DFT results

## CrSn₂ intermetallic (P6₂22)
HSE06 results
remark: not the ground state
total magnetic moment per atom: 1.40 μB per atom

## SrCo₂P₂ (strontium cobalt phosphide) (P3₂21), on the lattice of SrIr2P2
SevenNet-l3i5 (machine-learned potential) results
remark: without LO-TO splitting
maximum zone-center phonon frequency (no LO-TO splitting): 291 cm-1

## Mo2Ag2Cu (I4mm)
PET-OMat-S (machine-learned potential) results
remark: without LO-TO splitting
maximum zone-center phonon frequency (no LO-TO splitting): 211 cm-1

## CsRbY₂O₄ (cesium rubidium yttrium oxide) (P-6m2), on the lattice of CsRbLa2O4
AM05 results
computed band-gap energy: 3.01 eV

## NbMo₂Pt intermetallic (P4/mmm)
rev-vdW-DF2 results
remark: doubtful: it includes the strain energy of another functional's geometry
formation enthalpy: -0.17 eV/atom

## Al₂Au₂Se₃Te (C2)
r2SCAN+D3(BJ)-ATM results
mean electronic dielectric constant ε_∞: 8.072
static refractive index n(0) averaged over directions: 2.841

## VCsSSe₂ (P-1)
MACE-MPA-0 (machine-learned potential) results
average volume per atom: 31.0 A^3/atom

## In₂Au₂Sn intermetallic (P-3m1)
LDA results
remark: doubtful: it includes the strain energy of another functional's geometry
formation enthalpy: -0.15 eV/atom